Crystal	Symmetry	Case	Functional	Remark	E_surf [J m⁻²]
LiAsF6·H2O	Imma	(110) surface	r²SCAN+rVV10	-	0.3
Ca₃O₇Ti₂	Cmc2₁	(010) slab	r²SCAN+rVV10	perhaps lowered by a distortion	1.2
Ti2GeH	I4/mcm	(211) surface	DFT (r2SCAN)	-	1.9
Ir₃Ni₂Tb	P6/mmm	(303̄1) slab, non-spin-polarized	DFT (r2SCAN)	-	2.3
Bi₂K₃Tl₃	Cmcm	(111) slab	DFT (r2SCAN)	perhaps lowered by a distortion	0.2
CrVO4-type O₄PTl	-	(111) slab	r²SCAN+rVV10	-	0.9
Br₃CF	Pnma	(121) slab	r²SCAN+rVV10	-	0.1
Al₃Hf₃Ti₂	P6₃/mcm	(112̄2) slab	DFT (r2SCAN)	-	2.0
SrCaP2	P-62m	(11-20) surface	DFT (r2SCAN)	-	0.8
MgZr₈	I4/mmm	(100) slab	DFT (r2SCAN)	-	1.6
AlSc₃Si₂	Immm	(001) slab	DFT (r2SCAN)	-	1.2
TaW₈	I4/mmm	(211) slab	r²SCAN+rVV10	-	4.2
B₂O₄Pd	I4̄2d	(321) slab	DFT (r2SCAN)	may be polar	1.3
CaHgP₄Si₂	I4̄	(101) slab	DFT (r2SCAN)	-	0.6
Co₉HfZr₂	R3̄m	(022̄1) slab	DFT (r2SCAN)	-	2.3
C₃Mo₂Sm₂	C2/m	(001) slab	DFT (r2SCAN)	-	1.5
Ag₆Zn₇	R3̄m	(101̄1) slab	DFT (r2SCAN)	-	1.1
rhombohedral BiFeO₃	R3c	(0001) slab	DFT (r2SCAN)	may be polar	1.0
RuTa₄W₃	Pmmm	(001) slab	DFT (r2SCAN)	-	3.0
CuPt-ordered GaAlAs2	R3m	(01-18) surface	DFT (r2SCAN)	-	0.8
Hf₂Sn	Pnma	(103) slab	DFT (r2SCAN)	-	1.7
B₂Nb₃	P4/mbm	(101) slab	DFT (r2SCAN)	-	3.3
BiGaO₆Te	P3̄1c	(101̄2) slab	DFT (r2SCAN)	-	0.8
O₄Sc₂Y	Cmcm	(131) slab	DFT (r2SCAN)	-	1.3